strontium palladium gallium silicide SrPd2GaSi [P4/nmm], substitutional Sb on the Si site, 1 of 8 replaced by rev-vdW-DF2 (remark: doubtful: it includes the strain energy of another functional's geometry) => substitutional energy 0.20 eV
scheelite-type CaMoO4, substitutional Pd on the Ca site, 1 of 4 replaced by BLYP (remark: doubtful: it includes the strain energy of another functional's geometry) => substitutional energy 8.40 eV
Ti-Pd-In compound Ti6PdIn [Pm-3], substitutional Pt on the Pd site, 1 of 4 replaced by r²SCAN+rVV10 => substitutional energy -1.37 eV
L21 MnCo2Ge, substitutional Ag on the Ge site, 1 of 8 replaced by r²SCAN+rVV10 => substitutional energy 3.08 eV
ScAsS3 [Pnma], Bi substituting for As, 1 in 8 by mBEEF (remark: doubtful: it includes the strain energy of another functional's geometry) => substitutional energy -0.67 eV
cesium calcium fluoride Cs2CaF4 [I4/mmm], substitutional Ba on the Cs site, 1 of 10 replaced by PET-OMAD-S (machine-learned potential) => substitutional energy -1.29 eV
ScGeSb3Te7 [P3m1], substitutional Cl on the Te site (site 6 of 7), 1 of 28 replaced by r²SCAN+rVV10 => substitutional energy -0.39 eV
Ba-Sr-Ca compound Ba5Sr4Ca4 [P-1], substitutional La on the Sr site, 1 of 8 replaced by HSE => substitutional energy 0.51 eV
Sn6AsTe3S2 [C2/m], substitutional Bi on the Sn site (site 1 of 2), 1 of 18 replaced by PET-OMAD-S (machine-learned potential) => substitutional energy 0.15 eV
V-Rh-Ga compound VRh6Ga [P4/mmm], substitutional Ag on the Rh site (next to 8 Rh and 4 V), 1 of 24 replaced by SevenNet-l3i5 (machine-learned potential) => substitutional energy 0.96 eV
Rh, substitutional Zr, 1 of 27 replaced by GGA-PBEsol => substitutional energy -2.20 eV
AgCuZnGeTe4 [I-4], Pb substituting for Ag, 1 in 4 by GGA-PBEsol => substitutional energy 0.81 eV